First-principles data

At the SevenNet-l3i5 (machine-learned potential) level, TiInP2 [P4/mmm] shows a cell volume per atom of 18.6 A^3/atom.
According to DFT-PBE, Pt7NiGeSi7 [Pm] (uniaxially strained by -1.2% along [010]) has a cell volume per atom of 15.1 A^3/atom.
At the SevenNet-0 (machine-learned potential) level, Pt2CoGe2 [Amm2] (under an applied pressure of 2.5 GPa) shows a cell volume per atom of 15.1 A^3/atom.
According to PET-OMat-S (machine-learned potential), Ti3Nb2VN6 [Amm2] (+3% (001) biaxial strain) has a cell volume per atom of 10.3 A^3/atom.